DFT results

Formula, Symmetry, Method, Remark, Bulk over shear modulus, Longitudinal sound speed [km/s], Transverse sound speed [km/s], Mean sound speed [km/s], Debye temperature [K], Minimum lattice thermal conductivity [W/(m K)]
Nb2V2GeSi, P4mm, DFT (r2SCAN), "metallic, and in good metals electrons carry most of the heat", 2.68, 6.30, 3.14, 3.53, 426, 1.2